Computed values

NbO(AsO4) (space group P4/n) | HSE06 hybrid DFT | theoretical band gap 4.84 eV